Q: What does r²SCAN+rVV10 give for a surface Ti atom (bonded to 5 N, and to N of the adsorbate; level with the adsorbate-free surface's top heavy atom; one of 4 alike) beside the adsorbed product of the step Sn(NMe2)4 → Sn(NMe2)3* + NMe2* on clean (100) surface of TiN (at a coverage of 0.86/nm²) (remark: the product may have lower forms)?
A: The shortest Ti–N bond is 2.09 Å, the longest Ti-N bond distance is 2.14 Å and the Ti–N(ads) bond length is 2.27 Å.